Calculated properties

Q: What does PBEsol give for Co3Ni [P-6m2]?
A: The volume per atom is 10.4 Å^3/atom.

Task: estimate the r2SCAN result for Sr2IrPtSn4 [Amm2].
Answer: volume per atom 24.8 Å^3/atom

Task: estimate the r2SCAN result for LaPdZn [Pnma].
Answer: volume per atom 21.5 Å^3/atom

Q: What does N12 give for Y$_{3}$PbC [Pm$\bar{3}$m]?
A: The volume per atom is 22.9 Å^3/atom.

Q: What does r2SCAN give for Ti$_{2}$Mo$_{2}$Ru [I4/mmm]?
A: The volume per atom is 15.2 Å^3/atom.

Task: estimate the PBE0 result for InAlAsSb [P3m1].
Answer: volume per atom 28.7 Å^3/atom

Task: estimate the r2SCAN+rVV10 result for CsAgBiCl$_{6}$ [C2].
Answer: volume per atom 34.7 Å^3/atom

Task: estimate the r2SCAN result for Y2Pd2Al [P4/mbm].
Answer: volume per atom 21.1 Å^3/atom

Q: What does MS0 give for CmCl$_{3}$ [P6$_{3}$/m]?
A: The volume per atom is 25.1 Å^3/atom.

Q: What does r2SCAN give for Pt7Zn2 [P-31m]?
A: The volume per atom is 14.9 Å^3/atom.

Q: What does MS-B86bl give for Hf$_{4}$Mn [I4/m]?
A: The volume per atom is 19.4 Å^3/atom.

Task: estimate the HSE06 result for Cd$_{5}$S$_{2}$Te$_{3}$ [Imm2].
Answer: volume per atom 31.0 Å^3/atom

Task: estimate the r2SCAN result for LiAg4Cu [Amm2].
Answer: volume per atom 16.0 Å^3/atom

Task: estimate the LDA result for SnGe$_{5}$Si$_{2}$ [I$\bar{4}$].
Answer: volume per atom 23.0 Å^3/atom

Task: estimate the r2SCAN result for YBO$_{2}$Se [Cmc2$_{1}$].
Answer: volume per atom 19.4 Å^3/atom

Task: estimate the MACE-MPA-0 (machine-learned potential) result for HfTiGe [P$\bar{6}$2m].
Answer: volume per atom 17.6 Å^3/atom